compound	space group	theory	result
CsKPtTe3	P-1, triclinic	r2SCAN+rVV10	calculated density 5.46 g/cm^3; energy relative to competing phases 35 meV/atom; cohesive energy 3.38 eV/atom
CsGeSe2	C2/m, monoclinic	r2SCAN+rVV10	shear modulus μ 7 GPa; Young's modulus of elasticity 18 GPa